Calculated properties

We ran PBE on MoPt4Si6Ta (space group Pm) ([001] axis strained by +1.6%, remaining dimensions unchanged) and found that its DOS near EF (about ±0.4 eV) is 0.242 states/eV per atom, its E_strained − E_unstrained is 3.761 meV per atom and its axial stress under uniaxial loading (tensile positive) is 4.856 GPa. We ran r2SCAN on ordered PbZr0.5Ti0.5O3 (space group R3m) (remark: doubtful: it includes the strain energy of another functional's geometry) and found that its ΔE (vs. I4mm phase) is -0.68 meV per atom. We ran LDA on ordered Sn0.875Si0.125 (space group Cm) (remark: doubtful) and found that its DOS near EF (about ±0.2 eV) is 0.080 states/eV per atom. We ran PET-OMat-S (machine-learned potential) on CoFe2Pd (space group Pmmm) and found that its average volume per atom is 13 Å³/atom. When AlSc3Si (space group Pm-3m) is calculated with HSE06, the calculated band-gap energy is 0.0 eV. When ordered RbMg0.5Zn0.5F3 (space group P4/mmm) (+0.75% equibiaxial strain in (001)) is calculated with HSE06@PBE, the calculated band-gap energy is 7.1 eV. We ran r2SCAN on Zr4CN3 (space group Cmmm) and found that its DOS near EF (about ±0.2 eV) is 0.277 states/eV per atom. We ran PBEsol on TiSiC2 (space group R3m) (on the lattice of HfSiC2) and found that its total (electronic + ionic) dielectric constant is 21.